{"compound": "Al3Os2", "space_group": "I4/mmm, no. 139", "system": "Os_Al-V_Al pair", "method": "r2SCAN", "remark": "this method missed its lab check on diffusion in compounds; its lowest form is Os vacancy plus 2 × Os on Al's site; a lower path may exist; uses lower magnetic states in which it wasn't relaxed", "c-axis migration barrier [eV]": 3.24, "activation energy for diffusion along c (formation + migration), stoichiometric crystal at 300 °C [eV]": 6.52, "diffusion barrier along [001] with the lowest metastable state along the pathway as the energy zero [eV]": 2.62, "transition-state energy for migration along the c axis, referenced to the unreconstructed defect [eV]": 2.70}
{"compound": "bare TiN(100)", "system": "C atom (in C2H6N; bonded to 3 H and N; one of 2 alike) of the adsorbed product of the step Hf(NMe2)4 → Hf(NMe2)3* + NMe2*, coverage 0.86 per nm²", "method": "r²SCAN ΔSCF on r²SCAN+rVV10 geometries", "remark": "its lab check passed, but had no case like this; the program warned about the relaxation's electronic state; the product may have lower forms; the hole is probably overscreened in this small cell", "Fermi-referenced C 1s XPS binding energy calibrated to a single measured peak [eV]": 286.21}